Calculated properties

Within OFR2, TaAlPt₃ in Cmcm (on the lattice of TaAlRu3) is found to have an electronic density of states near the Fermi level (within about 0.2 eV) of 0.424 states/eV per atom.

Within WC, ordered Hf₀.₇₅Zr₀.₂₅N in P4/mmm is found to have an electronic density of states near the Fermi level (within about 0.2 eV) of 0.302 states/eV per atom.

TiGa2Al in I-4m2 (on the lattice of ZrGa2Al) was studied in HSE06, where its electronic density of states near the Fermi level (within about 0.2 eV) equals 0.316 states/eV per atom and its mean carrier speed at the Fermi energy equals 6.737 10⁵ m/s.

Within HSE06, ordered PbSi₀.₅Ge₁.₅ in P3m1 is found to have an electronic density of states near the Fermi level (within about 0.2 eV) of 0.072 states/eV per atom.

CaHfSb₂ in R3m was studied in r2SCAN, where its electronic density of states near the Fermi level (within about 0.2 eV) equals 0.226 states/eV per atom and its mean carrier speed at the Fermi energy equals 5.538 10⁵ m/s.

Within HSE06, Ni₂AuIn in P4/mmm is found to have an electronic density of states near the Fermi level (within about 0.2 eV) of 0.199 states/eV per atom, a polycrystalline shear modulus in the Voigt-Reuss-Hill approximation of 66.34 GPa, an isotropic Young's modulus in the Voigt–Reuss–Hill (VRH) scheme of 174.4 GPa, an elastic tensor component C11 of 234.8 GPa, an elastic tensor component C12 of 110.0 GPa and an elastic tensor component C13 of 131.5 GPa.

Within r2SCAN+rVV10, Mo₂SSe₂Te in P3m1 is found to have an electronic density of states near the Fermi level (within about 0.2 eV) of 0.383 states/eV per atom.

Ti2AlC in R-3m was studied in HSE06, where its electronic density of states near the Fermi level (within about 0.2 eV) equals 0.245 states/eV per atom and its mean carrier speed at the Fermi energy equals 5.626 10⁵ m/s.

Cu₆InSn in P6̄m2 was studied in PBEsol, where its electronic density of states near the Fermi level (within about 0.2 eV) equals 0.299 states/eV per atom, its polycrystalline shear modulus in the Voigt-Reuss-Hill approximation equals 44.61 GPa, its isotropic Young's modulus in the Voigt–Reuss–Hill (VRH) scheme equals 120.0 GPa, its elastic tensor component C11 equals 168.4 GPa, its elastic tensor component C12 equals 104.0 GPa and its elastic tensor component C13 equals 99.64 GPa.

Within r2SCAN+D3(BJ), W₂VS₃Se₃ in Cm is found to have an electronic density of states near the Fermi level (within about 0.2 eV) of 0.364 states/eV per atom.

Within r2SCAN, LaCu₂Ga₃ in P6/mmm (+0.8% biaxial strain in the (10-10) plane) is found to have an electronic density of states near the Fermi level (within about 0.2 eV) of 0.281 states/eV per atom, a strain energy of 1.235 meV/atom and a mean in-plane stress σ∥ (positive = tensile) of 1.428 GPa.

MAX-phase Zr₂InN was studied in BEEF-vdW, where its electronic density of states near the Fermi level (within about 0.2 eV) equals 0.429 states/eV per atom.